Calculated properties

Q: What does RPBE give for Cl at the Σ13 (510)[001] STGB in bcc Mo (one impurity atom per 0.76 nm²) (remark: only its sign in r2SCAN was checked against measurements)?
A: The Rice-Wang embrittlement energy per solute atom, signed negative for embrittlers and positive for cohesion enhancers, solute not redistributed after cleavage is -3.41 eV.

Task: estimate the r2SCAN meta-GGA result for interfacial Ag in the coincidence cell of Cu(111) on Ta-terminated trigonal Ta2N(0001) (area per solute 0.72 nm², supercell with 13:9 surface cells, rotation angle 13.9°, in-plane strains in Ta2N of -1.2% and -1.2%) (remark: this method missed its lab check; an idealized interface, with no sites tried inside the Ta2N; the conductor would break within itself first).
Answer: ΔW_sep per solute atom (Rice-Wang), solute on the Cu fracture surface, negative for embrittlement -0.45 eV and segregation-induced change in ideal work of fracture per unit area, solute ending up on the Cu fracture surface -0.10 J m-2

Task: estimate the r2SCAN meta-GGA result for Al at the Cu(111)/TiN(111) coincidence interface with N-terminated TiN (area per solute 0.66 nm², supercell with 4:3 surface cells, rotation angle 30°, in-plane strains in TiN of -2.4% and -2.4%) (remark: this method missed its lab check; an idealized interface, with no sites tried inside the TiN; may not be fully relaxed).
Answer: ΔW_sep per solute atom (Rice-Wang), solute on the TiN fracture surface, negative for embrittlement -0.89 eV and change in work of separation per unit area, solute on the TiN fracture surface -0.21 J m-2

Task: estimate the DFT (PBEsol) result for Cu substituting for Co at the B20 CoSi(001)/Ti-terminated TiN(111) coincidence interface (area per solute 1.15 nm², supercell with 6:15 surface cells, rotation angle 0°, in-plane strains in TiN of 1.5% and -2.4%) (remark: the same calculation in r2SCAN missed its lab check; an idealized interface, with no sites tried inside the TiN; the interface was relaxed in a higher electronic state; the conductor would break within itself first).
Answer: ΔW_sep per solute atom (Rice-Wang), solute on the TiN fracture surface, negative for embrittlement 1.12 eV